Calculated properties

Rh2HfSi [P63/mmc] by GGA-PBE → calculated VBM–CBM gap 0.00 eV
POI2Br [C2/m] by rev-vdW-DF2 → calculated VBM–CBM gap 1.96 eV
ReNBr3 [P-1] by r2SCAN+rVV10 → calculated VBM–CBM gap 0.41 eV
VAsO4 [I41md] by HSE → calculated VBM–CBM gap 1.48 eV
BaPdS2 [Cmcm] by HSE → calculated VBM–CBM gap 1.19 eV
Ta3Co8Be3 [Fm-3m] by r²SCAN → calculated VBM–CBM gap 0.00 eV
SrSO4 (strontium sulphate) [Cmcm] by HSE → calculated VBM–CBM gap 7.68 eV
CaCeF6 [Amm2], without spin polarization by r²SCAN → calculated VBM–CBM gap 1.36 eV